Calculated properties

Formula; Symmetry; Case; Theory; Remark; Result
additional tungsten atom in the amorphous GeS2 matrix; -; charge state +3, averaged over the lowest-energy site in each cell; r2SCAN; "this method missed its lab check; a learned potential made the glass; charge or spin leaves the guest in some cells; the guest binds to a flaw of the glass in some cells"; distance from W to its nearest atom 2.16 Å
Si; Fd-3m, cubic; tungsten on the silicon site at the undissociated 60° dislocation, Burgers vector 1/2⟨110⟩, line along ⟨110⟩, glide plane (111), core structure: glide set, with a 5/7 ring and its core atoms paired along the line, one defect per 15.4 Å of line; r2SCAN; -; "distance from W to its nearest atom (at the core, charge 0) 2.42 Å; Löwdin charge of W (at the core, charge 0) 0.22 e; distance of its best site from the core's centre (charge 0) 1.7 Å; excess Voronoi volume of its best site in the clean core (charge 0) 2.6 %"
Ge; Fd-3m; W on Ge's site at the 90° Shockley partial, Burgers vector 1/6⟨112⟩, line along ⟨110⟩, glide plane (111), core structure: glide set, with the double-period reconstruction, one defect per 16.1 Å of line; r2SCAN; -; "distance from W to its nearest atom (at the core, charge -1) 2.39 Å; Löwdin charge of W (at the core, charge -1) 0.42 e; Hirshfeld moment of W (at the core, charge -1) 0.81 μB; distance of its best site from the core's centre (charge -1) 0.2 Å; excess Voronoi volume of its best site in the clean core (charge -1) 2.6 %"